compound; case; method; remark; result
the reaction Ru(cymene)(tmm)* → Ru(tmm)* + cymene* on Ru(0001) precovered with 5.0 H per nm²; 1.59 nm² cell, cymene: p-cymene, tmm: trimethylenemethane; optB88-vdW//rev-vdW-DF2; "the same calculation in rev-vdW-DF2 missed its lab check on clean surfaces' barriers; the search may have missed a lower arrangement of the layer; the saddle is mainly another motion than the bond's breaking; the clean surface's value is doubtful"; difference in gas-referenced transition-state energy between the covered and clean surfaces (covered − clean) 0.15 eV
monolayer of SnS-type Sn₂SeTe whose upper sublayer holds Sn and Se and whose lower sublayer holds Sn and Te; relaxed from a polar initial structure; LDA; not checked against measurements; "armchair-direction cell parameter 4.382 Å; zigzag-direction cell parameter 4.313 Å; vertical centre-to-centre distance between the highest and lowest atoms 2.90 Å; armchair-axis polar displacement δ of the metal atoms 0.171 Å; in-plane polarization P_2D 171 pC/m; electrostatic potential step ΔV (upper minus lower vacuum) -0.004 V"